[RPBE + a Boltzmann size-effect model] Li2AgIn (F-43m), averaged over orientations, single crystal with fully diffuse surfaces (remark: not checked against measurements; its bulk resistivity comes from a calculation that missed its lab check): square-wire resistivity at 295 K (5 nm wide) = 29.7 μΩ cm, square-wire resistivity at 295 K (10 nm wide) = 19.5 μΩ cm, square-wire resistivity at 295 K (20 nm wide) = 14.4 μΩ cm, square-wire resistivity at 295 K (50 nm wide) = 11.5 μΩ cm